{"formula": "BN", "sg": "F4̄3m", "case": "primary B recoil, E_recoil = 117 eV, single run, T = 0 K, N = 184 atoms, CN = 4 (N), PKA direction [0.27 -0.77 1], 48° off the PKA→N bond vector, impact parameter b = 0.6 Å to B 2.5 Å ahead", "xc": "r2SCAN molecular dynamics", "distance between the recoiling atom and its original site 23.05 fs into the recoil [Å]": 6.07, "distance between the recoiling atom and its original site 34.4 fs into the recoil [Å]": 6.90, "distance between the recoiling atom and its original site 51.1 fs into the recoil [Å]": 7.02, "distance between the recoiling atom and its original site 76.34 fs into the recoil [Å]": 6.46, "distance between the recoiling atom and its original site 114.18 fs into the recoil [Å]": 6.53, "distance between the recoiling atom and its original site 172.81 fs into the recoil [Å]": 6.50}
{"formula": "Sb2Te3", "case": "recoiling Sb atom, tetradymite structure, bonded to 6 Te, 140-atom cell at 0 K, at r2SCAN+rVV10's lattice, kicked about 3° off [10-10], 42° from pointing at a bonded neighbour, on a line that passes 2.1 Å from the Te atom 2.4 Å ahead, one trajectory after a recoil of 9.95 eV", "xc": "r2SCAN molecular dynamics", "distance between the recoiling atom and its original site 77.86 fs into the recoil [Å]": 2.39, "distance between the recoiling atom and its original site 119.68 fs into the recoil [Å]": 3.05, "distance between the recoiling atom and its original site 170.38 fs into the recoil [Å]": 3.15, "distance between the recoiling atom and its original site 260.38 fs into the recoil [Å]": 3.29, "distance between the recoiling atom and its original site 387.88 fs into the recoil [Å]": 3.63, "distance between the recoiling atom and its original site 575.38 fs into the recoil [Å]": 2.98}
{"formula": "InGaZnO₄", "case": "primary O recoil, Ga/Zn-ordered layered cell with b shortest and c longest, coordinated by 1 Ga and 3 In, 182-atom cell, 0 K, kick direction [1 -0.25 -0.31], 65° off the closest bond direction, missing the O atom 4.5 Å downrange by 0.7 Å, one MD trajectory at 13.1 eV recoil energy", "xc": "r2SCAN molecular dynamics", "remark": "may be off, as a trajectory didn't conserve energy well", "distance between the recoiling atom and its original site 28.23 fs into the recoil [Å]": 2.65, "distance between the recoiling atom and its original site 42.92 fs into the recoil [Å]": 3.17, "distance between the recoiling atom and its original site 63.68 fs into the recoil [Å]": 3.59, "distance between the recoiling atom and its original site 92.76 fs into the recoil [Å]": 3.77, "distance between the recoiling atom and its original site 139.69 fs into the recoil [Å]": 3.74, "distance between the recoiling atom and its original site 207.63 fs into the recoil [Å]": 3.70}
{"formula": "HfO₂", "case": "primary Hf recoil, baddeleyite-type monoclinic phase, a < b < c, β = 99°, 7 O neighbours, 192 atoms at 0 K, PKA launched ≈3° from [001], at 31° to the closest bond vector, impact parameter 1.1 Å to the O atom 1.8 Å along the path, one run with a 39.1 eV PKA", "xc": "r2SCAN molecular dynamics", "distance between the recoiling atom and its original site 93.3 fs into the recoil [Å]": 3.64, "distance between the recoiling atom and its original site 139.5 fs into the recoil [Å]": 3.76, "distance between the recoiling atom and its original site 205.9 fs into the recoil [Å]": 3.79, "distance between the recoiling atom and its original site 308.85 fs into the recoil [Å]": 3.67, "distance between the recoiling atom and its original site 462.59 fs into the recoil [Å]": 3.00, "distance between the recoiling atom and its original site 695.09 fs into the recoil [Å]": 3.24}
{"formula": "AlAs", "sg": "F4̄3m", "case": "primary Al recoil, PKA bonded to 4 As, 144-atom supercell, T = 0 K, recoil about 3° off [100] and 53° from the direction to a bonded neighbor, impact parameter 1.8 Å with the As atom 4.3 Å ahead, single trajectory at a PKA energy of 24.8 eV", "xc": "r2SCAN molecular dynamics", "distance between the recoiling atom and its original site 405.93 fs into the recoil [Å]": 4.48, "distance between the recoiling atom and its original site 610.46 fs into the recoil [Å]": 5.68, "distance between the recoiling atom and its original site 912.38 fs into the recoil [Å]": 5.44}
{"formula": "AlSb", "sg": "F4̄3m", "case": "primary Al recoil, E_recoil = 15.7 eV, single run, T = 0 K, N = 144 atoms, CN = 4 (Sb), PKA direction [1 1 0.17], 28° off the PKA→Sb bond vector, impact parameter b = 0.5 Å to Al 4.3 Å ahead", "xc": "r2SCAN molecular dynamics", "distance between the recoiling atom and its original site 3.19 fs into the recoil [Å]": 0.34, "distance between the recoiling atom and its original site 5.37 fs into the recoil [Å]": 0.56, "distance between the recoiling atom and its original site 7.65 fs into the recoil [Å]": 0.78, "distance between the recoiling atom and its original site 11.5 fs into the recoil [Å]": 1.11, "distance between the recoiling atom and its original site 16.16 fs into the recoil [Å]": 1.40, "distance between the recoiling atom and its original site 24.92 fs into the recoil [Å]": 1.88}